{"compound": "Sn2Ga3FeSc3", "space_group": "P-62m", "system": "(10-10) surface, thickness t = 6.0 Å", "method": "HSE", "work function [eV]": 4.09}
{"compound": "CuCo4Se8", "space_group": "F-43m", "system": "(001) surface, thickness t = 14.6 Å", "method": "r²SCAN", "work function [eV]": 5.50}